DFT results

crystal, space group, case, functional, remark, result, measured
V6O, P-31m, -, SCAN, -, DOS near EF (about ±0.2 eV) 1.349 states/eV per atom, -
CdTe, Pnma, -, B3PW91, -, calculated Eg (direct) 2.001 eV, "CdTe (zincblende, F-43m): band gap = 1.43 eV (298 K)"
AlMgAg2Sc4, R-3m, -, GGA-PBEsol, -, DOS near EF (about ±0.2 eV) 1.065 states/eV per atom, -
Ti2SrPbO6, P4/mmm, -, PBE0, -, calculated Eg 4.0 eV, Pb0.5Sr0.5TiO3 (alloy): optical gap = 3.55 eV (film)
WTiCu6Se8, F-43m, -, BEEF-vdW, -, calculated Eg 0.9 eV, -
CmCl3, P63/m, +3.6% shear strain between [11-20] and [1-100], LDA+U+SOC, -, magnetization M 1.6 μ_B/atom, -
Zn4SSe2Te, Pmm2, external pressure of 2 GPa, r²SCAN, doubtful, direction-averaged hole mass mh (harmonic mean) 0.443 m0, -
MgNbRh2, Fm-3m, -, GGA-PBEsol, -, mean atomic volume 15 Å³ per atom, -
monoclinic As2Te3, -, (100) plane strained biaxially by -2.4%, DFT-LDA, -, calculated Eg (direct) 0.463 eV, "unstrained As2Te3 (monoclinic, C2/m): band gap = 1.0 eV (0 K)"
orthorhombic TiBaO3, -, -, GW (G0W0 from PBE), -, calculated Eg (direct) 4.320 eV, "TiBaO3 (tetragonal, P4mm): smallest direct gap = 3.05 eV (single crystal, 298 K, from k^2 extrapolation, optical absorption edge)"
CaSrRb2AsP, Pm, "uniaxial strain ∥ [100]: +3%, transverse dimensions constant", AM05, -, calculated Eg (direct) 1.154 eV, -
HfZrN2, C2/m, "+1% biaxial strain in the (001) plane, other dimensions held", r²SCAN, -, DOS near EF (about ±0.4 eV) 0.309 states/eV per atom; E(ε) − E(0) 4.413 meV per atom; average in-plane stress (tensile positive) 6.192 GPa, -
MnCdSi, P4/nmm, -, GGA-PBEsol, not the ground state, bulk modulus K 119 GPa, -
ZnFe2Sc2, Immm, -, r²SCAN, -, mean atomic volume 17 Å³ per atom, -
GaAl3S4F4, P3m1, -, HSE06+D3, -, mean atomic volume 20 Å³ per atom, -
CdCaC2O6, R-3, -, r²SCAN, -, CBM effective mass 0.82 m0, -